DFT results

In2GaP3 [Imm2], +0.8% uniaxial strain along [010]; DFT-PBEsol; lattice parameter a 4.042 Å; lattice parameter b 12.24 Å; cell parameter along the c axis 5.720 Å; crystal density 4.602 g/cm^3; mean NN distance 2.423 Å; shortest In–X distance (X in the first shell) 2.529 Å
hexagonal Mn$_{2}$LuCsO$_{6}$ [P$\bar{6}$m2, No. 187], at 1.5 GPa; MACE-MPA-0 (machine-learned potential); atomic volume 12.5 Å^3/atom